Computed values

According to DD-RSH-CAM, interstitial B in ferroelectric LiNbO3 in R3c (remark: this charge state isn't settled) has a distance from the B atom to its nearest neighbour, O (charge +3) of 1.35 Å, a distance from the B atom to its nearest neighbour, O (charge +2) of 1.35 Å and a distance from the B atom to its nearest neighbour, O (charge 0) of 1.43 Å.
At the r2SCAN level, B on Hf's site in HfO2 in Pca21 shows a distance from the B atom to its nearest neighbour, O (charge +3) of 1.41 Å, a displacement of the B atom from the lattice site (charge +3) of 1.12 Å, a distance from the B atom to its nearest neighbour, O (charge +2) of 1.45 Å, a displacement of the B atom from the lattice site (charge +2) of 1.06 Å, a distance from the B atom to its nearest neighbour, O (charge 0) of 1.37 Å and a displacement of the B atom from the lattice site (charge 0) of 1.25 Å.
According to r2SCAN, B on Al's site in MgAl2O4 spinel in Fd-3m (remark: this charge state isn't settled) has a distance from the B atom to its nearest neighbour, O (charge -2) of 1.39 Å and a displacement of the B atom from the lattice site (charge -2) of 1.27 Å.